DFT results

Task: estimate the MACE-MPA-0 (machine-learned potential) result for a neutral Al-on-Sb antisite in Al4PAs2Sb (R3m) (32-atom cell, from the pure elements).
Answer: formation energy E_f 1.51 eV

Task: estimate the PET-OMat-S (machine-learned potential) result for a neutral Zn interstitial in MgZn5O6 (Cm) (24-atom cell, from the pure elements).
Answer: formation energy E_f 3.76 eV

Q: What does PBE+D3(BJ) give for the neutral point defect O_i in AlInO3 (R3c) (40-atom cell, from the pure elements) (remark: doubtful: it includes the strain energy of another functional's geometry)?
A: The formation energy E_f is 2.36 eV.

Task: estimate the PET-OMat-S+D3(BJ) (machine-learned potential) result for a neutral Se-on-Br antisite in SbSeBr (Pnma) (24-atom cell, from the pure elements).
Answer: formation energy E_f 1.57 eV